Calculated properties

Task: estimate the HSE06+D3 result for a sheet of HgBr2 (P-3m1) (3 layers).
Answer: mean nearest-neighbor separation 2.826 angstrom, thickness between the outermost atoms 15.83 angstrom and avg. interlayer spacing 6.346 angstrom

Task: estimate the DFT (LDA) result for PtPd$_{8}$As$_{2}$(110) surface (C2/m) (d$_{slab}$ = 11.5 Å).
Answer: work function 4.93 eV

Task: estimate the r2SCAN+rVV10 result for V$_{3}$C$_{2}$ (Cmcm).
Answer: near-Fermi-level density of states (DOS, window half-width ≈ 0.4 eV) 0.473 states/eV per atom

Task: estimate the TM result for Fe$_{2}$PtNi (I$\bar{4}$m2).
Answer: total magnetic moment per atom 1.68 μB/atom

Task: estimate the DFT-PBEsol result for Y at the La position (site 2 of 2) in La$_{6}$RuIr$_{2}$Rh (R3) (substitution level 1/18).
Answer: near-Fermi-level density of states (DOS, window half-width ≈ 0.4 eV) 0.566 states/eV per atom

Q: What does RS-DDH give for I at the Cl position (site 2 of 3) in TiN$_{3}$Cl$_{3}$ (P$\bar{1}$) (substitution level 1/12)?
A: The calculated max. energy gap near E$_{F}$ is 3.725 eV and the calculated E$_{gap}$ (HOMO-LUMO) is 3.725 eV.

Task: estimate the HSE12s result for a (001) film of PdIn (around 10 angstroms thick, outermost indium swapped out for cadmium).
Answer: near-Fermi-level density of states (DOS, window half-width ≈ 0.2 eV) 0.285 states/eV per atom

Task: estimate the r2SCAN+D3(BJ)-ATM result for Sb at the P position (next to 3 Nb and 3 Ta) in Ta$_{2}$Nb$_{4}$As$_{3}$P$_{3}$ (C2) (substitution level 1/9).
Answer: substitution energy E$_{sub}$ 2.55 eV

Task: estimate the DFT-PBEsol result for a neutral Ta vacancy (12-fold site) in Ta5Sb4 (I4/m) (27-atom cell).
Answer: near-Fermi-level density of states (DOS, window half-width ≈ 0.4 eV) 0.456 states/eV per atom

Q: What does PET-OMat-S (machine-learned potential) give for a neutral vacant Se site (site 3 of 5) in WMo$_{3}$Se$_{5}$Te$_{3}$ (Pm) (24-atom cell, μ$_{i}$ = μ$_{i}$(pure element)) (remark: doubtful: it includes the strain energy of another functional's geometry)?
A: The formation energy is 2.99 eV.

Q: What does DFT-HSE06 give for TlInF$_{3}$(110) surface (C2/m) (d$_{slab}$ = 8.4 Å)?
A: The ionization energy is 6.55 eV.

Task: estimate the HISS result for the (101) surface of Cd2GeSe4 (I-42m) (10.5 Å film).
Answer: ionization energy 6.78 eV